Fe7Cr6Hf13 (R-3m) / DFT (PBE) / magnetization M 0.3 μ_B/atom
HfTi3Si4 (Pmn21), Pmn21 order with 20% unlike pairs / WC (remark: doubtful: it includes the strain energy of another functional's geometry) / configurational energy relative to the ordered P21/m structure containing 30% unlike pairs -6.705 meV per atom
ordered In0.5Al0.5N (I41/amd), under 9 GPa / DFT (PBE) / lattice constant a 4.399 Å / c lattice constant 8.624 Å / volumetric mass density 6.757 g/cm3 / average nearest-neighbor distance 2.035 Å / average distance from the In site to its 6 nearest neighbors 2.250 Å
Ni6PtFe (Pmm2), -0.5% (001) biaxial strain / MACE-MPA-0 (machine-learned potential) / strain energy per atom 0.640 meV per atom / average in-plane normal stress (+ tensile, − compressive) -1.762 GPa